Formula, Case, Method, Remark, Standard Gibbs energy change at 25 °C [kJ mol⁻¹]
"the aqueous conversion of [Ba(C5H7O2)(H2O)7]⁺ (distorted tricapped trigonal prismatic, singlet, ligand bound by 2 carbonyl O) to [Ba(C5H7O2)(H2O)6]⁺ (dodecahedral, singlet, ligand bound by 2 carbonyl O)", "balanced by liquid water; ligand, in any protonation state: acetylacetonate", LC-ωPBE-D3(BJ)/SMD//B3LYP-D4 with no outer waters, not checked against measurements, -3.2